Calculated properties

Si-decorated Σ5 (310)[001] symmetric tilt GB in face-centred cubic Cu, dopant on Cu site, 4.95 dopant atoms/nm²
functional: r2SCAN
minimum Si-Cu distance: 2.38 Å
Bader-analysis charge state of the silicon solute (negative = electrons gained): 0.11 e
solute-induced expansion normal to the boundary (relative to the clean boundary): 0.09 Å